We ran r²SCAN+rVV10 on rescaled r²SCAN geometries on helium trapped by the titanium vacancy in TiSi2 (Fddd, No. 70) (He coordinated by 10 Si and 4 Ti) (remark: not checked against measurements) and found that its Eb of interstitial He to the vacancy (no ZPE, Eb > 0 for attraction) is 2.78 eV and its energy released when the vacancy captures an interstitial He atom (positive if exothermic, with r²SCAN zero-point correction) is 2.79 eV.